Simulation summary

| Formula | Space group | Method | Remark | Result |
|---|---|---|---|---|
| RbMgAuTe2 | Cmme | r2SCAN+rVV10 shifted to the HSE06 gap | - | n(0) 2.40; high-frequency dielectric constant 5.76; n at 589 nm 2.58; double refraction at long wavelengths 0.123; birefringence at 589 nm 0.125; Abbe no. 9.6 |
| double perovskite Ca2TiSiO6 | - | r2SCAN shifted to the HSE06 gap | - | n(0) 2.07; high-frequency dielectric constant 4.28; n at 589 nm 2.12; Abbe no. 26; energy at which direct absorption first reaches 1 per micrometre 4.26 eV; computed absorption onset energy minus bandgap 0.19 eV |
| Cs6OTe2 | Fm-3m | r2SCAN+rVV10 shifted to the HSE06 gap | - | n(0) 2.09; high-frequency dielectric constant 4.36; n at 589 nm 2.23; energy at which direct absorption first reaches 1 per micrometre 3.09 eV; computed absorption onset energy minus bandgap 0.52 eV; energy at which direct absorption first reaches 10 per micrometre 3.49 eV |
| double perovskite Ba2ErSbO6 | - | r2SCAN shifted to the HSE06 gap | 4f levels left out | n(0) 1.93; high-frequency dielectric constant 3.73; n at 589 nm 1.96; Abbe no. 47; energy at which direct absorption first reaches 1 per micrometre 6.09 eV; computed absorption onset energy minus bandgap 0.53 eV |